Computed values

BiCaS3 (#12) (on the lattice of CaBiSe3) was studied in HSE06 hybrid DFT (remark: doubtful: it relaxed to a cell whose proportions differ from the given one's by over 8%), where its lowest optical phonon frequency at Γ (imaginary shown as negative) equals -61.70 cm^-1.